Compound  Symmetry  Method  Reuss bound on the bulk modulus at room temperature calculated with r²SCAN+U [GPa]
MnB2O4  I-4, #82  r2SCAN+U, Reuss's bound at 300 K  176
BeMnAl2O6  P-1  r2SCAN+U, Reuss's bound at 300 K  217